[rev-vdW-DF2] amorphous SiO2 with 4.1 OH/nm², band of the symmetric C-H stretch of CH3 bonded to Si (2 modes per cell) at the reacting site after the step O-H* + SiMe3(OEt) → O-SiMe2(OEt)* + CH4, 1.5 nm² cell (remark: such values missed their lab check in r2SCAN+rVV10; one small patch, and a learned potential made the glass; the product may have lower forms): harmonic freq. (intensity-weighted avg.) = 2946 cm-1